PBEsol+DMFT predicts that ReFeCo (P3m1, #156) has a largest screened d-shell local moment in the paramagnetic phase of 1.133 Bohr magnetons, a largest instantaneous d-shell magnetic moment of 2.121 Bohr magnetons and a ratio of the quasiparticle effective mass to the band mass of 2.065.